Computed values

Compound	Space group	Theory	Result
AlMoO3	P21/m	r²SCAN+U	density 4.76 g/cm³; energy above competing phases 89 meV/atom
cubic GaIrMn₆(331) surface	Fm3̄m	DFT (r2SCAN)	surface energy 1.75 J/m2